With r2SCAN+rVV10, we obtain for Au2RhBa8 (#12) an enthalpy of formation of -0.33 eV atom⁻¹.